1. spinel Fe2TiO4 in No. 227: DFT (r2SCAN) (remark: doubtful: it includes the strain energy of another functional's geometry) heat of formation -2.19 eV per atom; vs experimental value: formation enthalpy -1488.5 kJ/mol, or -2.2039 eV/atom (ulvospinel, 298 K)
2. rubidium ruthenium mercury fluoride Rb2RuHgF6 in No. 225: DFT (PBEsol) mass per unit volume 4.658 g cm⁻³, mean nearest-neighbour distance 2.300 Å, a-axis lattice constant 9.422 Å, avg. NN distance at the Ru site (6 neighbors) 1.929 Å
3. Pt2CoNiSi8 in R3m: SevenNet-l3i5 (machine-learned potential) mean atomic volume 14.5 Å³ per atom
4. ordered Sn1.5Ge0.5SiN4 in No. 5: HSE06@PBE calculated direct band gap 2.259 eV
5. TiNbCN in P3m1: PET-MAD-S 1.6 (machine-learned potential) heat of formation -0.91 eV per atom
6. zinc manganese telluride ZnMnTe2 in No. 8, using the CdMnTe2 cell parameters: WC net magnetic moment μ 0.00 Bohr magnetons per atom
7. lithium copper manganese oxide Li2CuMn3O8 in No. 166: SevenNet-l3i5 (machine-learned potential) mean atomic volume 10.4 Å³ per atom
8. In6N5P in P3m1, +1.6% biaxial strain in the (0001) plane: DFT (r2SCAN) lattice strain perpendicular to the (0001) planes -1.227 %
9. Sn2SbAuS5 in P3m1: DFT (PBEsol) (remark: doubtful: it includes the strain energy of another functional's geometry) heat of formation -0.20 eV per atom
10. intermetallic Fe2PtNi in No. 65: DFT (PBE) net magnetic moment μ 1.59 Bohr magnetons per atom
11. ordered PbZr0.5Hf0.5O3 in No. 25, +0.8% strain applied along the [001] axis: DFT (PBE) a-axis lattice constant 4.146 Å, cell length b 8.296 Å, unit-cell parameter c 4.299 Å, mass per unit volume 8.760 g cm⁻³, mean nearest-neighbour distance 2.147 Å, minimum distance from O to its nearest neighbors 1.982 Å
12. tantalum vanadium nitride TaVN2 in No. 187, -1% equibiaxial strain in (0001): DFT-LDA calculated bandgap 0.00 eV
13. intermetallic TbCoGa5 in No. 123, +2.4% equibiaxial strain in (100): DFT (PBE) calculated bandgap 0.00 eV
14. Sr2HfSnO6 in I4/m: DFT (PBEsol) electron effective mass m* 0.38 m_0
15. MoSSe, atomically thin sheet, uniaxial strain of +3.6% parallel to the shortest primitive vector: Stillinger-Weber (force field) (remark: without LO-TO splitting) highest optical phonon frequency at Γ 489 cm-1
16. TiSiN2O in P21, +1.5% biaxial strain in the (001) plane: DFT-LDA E(ε) − E(0) 3.095 meV/atom, mean in-plane stress σ∥ (positive = tensile) 2.564 GPa